Computed values

Q: What does PBEsol on rescaled r2SCAN geometries give for an additional O atom in a-TaB2 (in one cell, at the most stable site, with nearby atoms B 1.48, Ta 2.08, Ta 2.14, Ta 2.19 Å away, without zero-point energy) (remark: not checked against measurements; a learned potential made the glass)?
A: The solution energy per atom at the most stable site relative to triplet O2 gas is -2.66 eV.

Q: What does RPBE on rescaled r2SCAN geometries give for an extra O atom in amorphous W39Si23N38 (in one cell, at the most stable site, with nearby atoms Si 1.69, Si 1.74, W 2.17 Å away, without zero-point energy) (remark: not checked against measurements; a learned potential made the glass)?
A: The solution energy per atom at the most stable site relative to triplet O2 gas is -3.71 eV.